Within HSE, the neutral Au_Nb defect in AuRuNb in Cmcm, no. 63 (36-atom supercell, elemental reference states) (remark: doubtful: it includes the strain energy of another functional's geometry) is found to have a formation energy of 1.26 eV.